DFT results

compound; space group; functional; result
triclinic In2S2Te2Zn; P1; r2SCAN+rVV10; "avg. on-site spring constant k of Zn 93 N/m; avg. on-site spring constant k of In 136 N/m; avg. on-site spring constant k of Te 112 N/m; avg. on-site spring constant k of S 122 N/m"
tetragonal O7Se2Tb2; P4_2/ncm; r²SCAN; "avg. on-site spring constant k of Tb 216 N/m; avg. on-site spring constant k of Se 549 N/m; avg. on-site spring constant k of O 218 N/m"
orthorhombic Ba3O7Ti2; Fmm2; r²SCAN; "avg. on-site spring constant k of Ba 125 N/m; avg. on-site spring constant k of Ti 316 N/m; avg. on-site spring constant k of O 152 N/m"
monoclinic cesium tin trichloride; P2_1/c; r2SCAN+rVV10; "avg. on-site spring constant k of Cs 28 N/m; avg. on-site spring constant k of Sn 105 N/m; avg. on-site spring constant k of Cl 49 N/m"
YAgSe2; P-421m; r²SCAN; "avg. on-site spring constant k of Ag 42 N/m; avg. on-site spring constant k of Y 102 N/m; avg. on-site spring constant k of Se 97 N/m"
double perovskite CoFeLa2O6; R-3; r2SCAN+U; "avg. on-site spring constant k of La 172 N/m; avg. on-site spring constant k of Co 423 N/m; avg. on-site spring constant k of Fe 266 N/m; avg. on-site spring constant k of O 172 N/m"
AgHf2TeO8; Cmmm; r²SCAN; "avg. on-site spring constant k of Ag 198 N/m; avg. on-site spring constant k of Hf 327 N/m; avg. on-site spring constant k of Te 693 N/m; avg. on-site spring constant k of O 222 N/m"
tetragonal As5Co5V4; I-4; r²SCAN; "avg. on-site spring constant k of V 224 N/m; avg. on-site spring constant k of Co 242 N/m; avg. on-site spring constant k of As 207 N/m"
Na2B12H12; P21/c; r²SCAN; "avg. on-site spring constant k of Na 26 N/m; avg. on-site spring constant k of B 446 N/m; avg. on-site spring constant k of H 152 N/m"
orthorhombic BiSbSr2Zn; Cmc2_1; r2SCAN+rVV10; "avg. on-site spring constant k of Sr 65 N/m; avg. on-site spring constant k of Zn 54 N/m; avg. on-site spring constant k of Bi 81 N/m; avg. on-site spring constant k of Sb 89 N/m"
cubic BeS4Zn3; P-43m; r²SCAN; "avg. on-site spring constant k of Zn 119 N/m; avg. on-site spring constant k of Be 115 N/m; avg. on-site spring constant k of S 166 N/m"
monoclinic Al2CrCuS8Ti2; Cm; r²SCAN; "avg. on-site spring constant k of Cu 90 N/m; avg. on-site spring constant k of Al 148 N/m; avg. on-site spring constant k of Cr 169 N/m; avg. on-site spring constant k of Ti 165 N/m; avg. on-site spring constant k of S 156 N/m"
orthorhombic AsCrTe; Pca2_1; r²SCAN; "avg. on-site spring constant k of Cr 148 N/m; avg. on-site spring constant k of As 133 N/m; avg. on-site spring constant k of Te 135 N/m"
Sr3V2H2O5; Immm; r²SCAN; "avg. on-site spring constant k of Sr 118 N/m; avg. on-site spring constant k of V 289 N/m; avg. on-site spring constant k of O 160 N/m; avg. on-site spring constant k of H 78 N/m"
triclinic Cu3H2Mo2O10; P-1; r²SCAN; "avg. on-site spring constant k of Cu 198 N/m; avg. on-site spring constant k of Mo 937 N/m; avg. on-site spring constant k of O 287 N/m; avg. on-site spring constant k of H 269 N/m"
orthorhombic BCaLuO4; Pnma; r²SCAN; "avg. on-site spring constant k of Ca 145 N/m; avg. on-site spring constant k of Lu 267 N/m; avg. on-site spring constant k of B 605 N/m; avg. on-site spring constant k of O 277 N/m"
tetragonal As2Na2OTi2; I4/mmm; r²SCAN; "avg. on-site spring constant k of Na 34 N/m; avg. on-site spring constant k of Ti 155 N/m; avg. on-site spring constant k of As 108 N/m; avg. on-site spring constant k of O 188 N/m"
trigonal Ca2I6Sn; P-31m; r2SCAN+rVV10; "avg. on-site spring constant k of Ca 68 N/m; avg. on-site spring constant k of Sn 57 N/m; avg. on-site spring constant k of I 45 N/m"
orthorhombic CaGa2S2Se2; Cccm; r²SCAN; "avg. on-site spring constant k of Ca 43 N/m; avg. on-site spring constant k of Ga 176 N/m; avg. on-site spring constant k of Se 127 N/m; avg. on-site spring constant k of S 127 N/m"
orthorhombic Ba2I2O; Ibam; r2SCAN+rVV10; "avg. on-site spring constant k of Ba 85 N/m; avg. on-site spring constant k of O 92 N/m; avg. on-site spring constant k of I 35 N/m"
AgBiOTe; P4/nmm; r²SCAN; "avg. on-site spring constant k of Ag 52 N/m; avg. on-site spring constant k of Bi 95 N/m; avg. on-site spring constant k of O 91 N/m; avg. on-site spring constant k of Te 75 N/m"
orthorhombic K2Na(CO3)(HCO3)·2H2O; Pnma; r2SCAN+rVV10; "avg. on-site spring constant k of K 45 N/m; avg. on-site spring constant k of Na 63 N/m; avg. on-site spring constant k of H 238 N/m; avg. on-site spring constant k of C 900 N/m; avg. on-site spring constant k of O 436 N/m"
post-titanite CaGe2O5; -; r²SCAN; "avg. on-site spring constant k of Ca 156 N/m; avg. on-site spring constant k of Ge 450 N/m; avg. on-site spring constant k of O 258 N/m"
monoclinic Ni2O6Rb2Te; C2/m; r2SCAN+U; "avg. on-site spring constant k of Rb 72 N/m; avg. on-site spring constant k of Ni 183 N/m; avg. on-site spring constant k of Te 694 N/m; avg. on-site spring constant k of O 199 N/m"